Simulation summary

PBEsol predicts that orthorhombic Ag5CuSn2 in No. 25 (-3% biaxial strain in the (100) plane) has a lattice constant a of 4.884 Å, a lattice constant b of 5.647 Å, a lattice constant c of 4.947 Å, a density of 10.23 g/cm³, a mean distance to the nearest neighbour of 2.793 Å and a shortest distance from Sn to its first shell of neighbours of 2.810 Å.